{"formula": "RbK₄CuBi₂", "sg": "R3̄m, No. 166", "xc": "HSE06", "computed electronic band gap [eV]": 0.76}
{"formula": "SnGeSeTe", "sg": "R3m, No. 160", "xc": "rVV10", "E_form [eV per atom]": -0.27}